Calculations on the Au (001) surface (space group Fm-3m, cubic) (10.2 Å thin film) with DFT (PBEsol) yield a mean nearest-neighbor separation of 2.864 Å, a vertical distance between the film's topmost and bottommost nuclei of 8.082 Å and a minimum atomic pair distance r_min of 2.858 Å. With DFT (PBE), we obtain for the (0001) surface of Sc2O3 (space group R-3c) (4.8 Å film) an IP of 3.9 eV.